* NiPtF6 (space group R-3): r2SCAN+U average spin moment ms per Ni site including the moments it induces 2 Bohr magnetons
* K₅EuTaP₄ (space group Cc): r2SCAN+U average spin moment ms per Eu site including the moments it induces 6.97 Bohr magnetons
* Na₃Cr₃VO₈ (space group C2): r2SCAN+U average spin moment ms per V site including the moments it induces 1 Bohr magnetons
* KNa₂TiCl₆ (space group P1): r2SCAN+U+rVV10 average spin moment ms per Ti site including the moments it induces 1 Bohr magnetons
* KCoRuCl₆ (space group C2): r2SCAN+U+rVV10 average spin moment ms per Co site including the moments it induces 3 Bohr magnetons, average spin moment ms per Ru site including the moments it induces 1 Bohr magnetons
* CaMnF₄ (space group C2/c): r2SCAN+U average spin moment ms per Mn site including the moments it induces 5 Bohr magnetons
* K₂NaNbOF₅ (space group I4mm): r2SCAN average spin moment ms per Nb site including the moments it induces 1 Bohr magnetons
* Rb₂OsBr₂Cl₄ (space group Fmmm): r2SCAN+rVV10 average spin moment ms per Os site including the moments it induces 2 Bohr magnetons
* AgV₂O₆ (space group C2/c): r2SCAN average spin moment ms per Ag site including the moments it induces 0.81 Bohr magnetons
* Rb₃NaMn₂Br₈ (space group P-3m1): r2SCAN+U+rVV10 average spin moment ms per Mn site including the moments it induces 5 Bohr magnetons
* Cs4Rb2ZnFeO5 (space group Cm): r2SCAN+U average spin moment ms per Fe site including the moments it induces 4 Bohr magnetons
* V₃Cr₂Fe (space group P4/mmm): r2SCAN average spin moment ms per Cr site including the moments it induces 1.76 Bohr magnetons, average spin moment ms per Fe site including the moments it induces 1.95 Bohr magnetons
* K2MnCr2Se6 (space group C2/m): r2SCAN+rVV10 average spin moment ms per Mn site including the moments it induces 3 Bohr magnetons, average spin moment ms per Cr site including the moments it induces 3 Bohr magnetons
* Ag₂Cu(SeO₃)₂ (space group C2/m): r2SCAN+U+rVV10 average spin moment ms per Cu site including the moments it induces 1 Bohr magnetons
* Ca2RhO3 (space group Immm): r2SCAN average spin moment ms per Rh site including the moments it induces 0.99 Bohr magnetons
* SrFe₂P₄ (space group I4/mmm): r2SCAN average spin moment ms per Fe site including the moments it induces 0.55 Bohr magnetons
* ZnMnTe₂ (space group P-4m2): r2SCAN average spin moment ms per Mn site including the moments it induces 4.86 Bohr magnetons
* Li2CeNiO4 (space group I-4m2): r2SCAN average spin moment ms per Ni site including the moments it induces 1.86 Bohr magnetons
* NiRe₂O₈ (nickel perrhenate) (space group C2/m): r2SCAN average spin moment ms per Ni site including the moments it induces 1.99 Bohr magnetons
* Zr₂V₃Ni (space group R-3m): r2SCAN (remark: With all its spins parallel, the crystal lies 1.5 meV per spin above this order in r2SCAN, which is far less than in the model. So its spins don't follow the model, and none of these values can be relied on) average spin moment ms per V site including the moments it induces 0.41 Bohr magnetons
* Na₂RaFeV₂O₈ (space group C2/m): r2SCAN+U average spin moment ms per Fe site including the moments it induces 4 Bohr magnetons
* Co₃CrO₈ (space group Cc): r2SCAN average spin moment ms per Cr site including the moments it induces 1.19 Bohr magnetons
* Gd2NiPtO6 (space group P21/c): r2SCAN+U average spin moment ms per Gd site including the moments it induces 7 Bohr magnetons, average spin moment ms per Ni site including the moments it induces 2 Bohr magnetons
* AgIrBr2F4 (space group P-1): r2SCAN average spin moment ms per Ir site including the moments it induces 1.55 Bohr magnetons
* CsMnP (space group P4/nmm): r2SCAN average spin moment ms per Mn site including the moments it induces 4.53 Bohr magnetons
* KCuMoCl₆ (space group C2/c): r2SCAN+U+rVV10 average spin moment ms per Cu site including the moments it induces 1 Bohr magnetons, average spin moment ms per Mo site including the moments it induces 3 Bohr magnetons
* K3Zn2NiF9 (space group P-3m1): r2SCAN+U average spin moment ms per Ni site including the moments it induces 2 Bohr magnetons
* CaMnNiP2 (space group I-4m2): r2SCAN average spin moment ms per Mn site including the moments it induces 3.39 Bohr magnetons
* Ag₂CuPt₂O₆ (space group C2/m): r2SCAN+U average spin moment ms per Cu site including the moments it induces 1 Bohr magnetons
* CsV₂S₃ (space group Cmcm): r2SCAN (remark: With all its spins parallel, the crystal lies 57 meV per spin above this order in r2SCAN+rVV10, which is far less than in the model. So its spins don't follow the model, and none of these values can be relied on) average spin moment ms per V site including the moments it induces 0.99 Bohr magnetons
* Li₃RuO₄ (space group P2/c): r2SCAN average spin moment ms per Ru site including the moments it induces 2.87 Bohr magnetons
* VCr₂Fe (space group F-43m): r2SCAN average spin moment ms per V site including the moments it induces 1.77 Bohr magnetons, average spin moment ms per Fe site including the moments it induces 2.65 Bohr magnetons